Simulation summary

At the RPA@PBEsol level, rhombohedral Au4PtNi3 (space group R-3m, no. 166) (remark: doubtful: it includes the strain energy of another functional's geometry) shows a PtAu–NiAu mixing energy (R-3m endmembers as reference) of -25.44 meV/atom.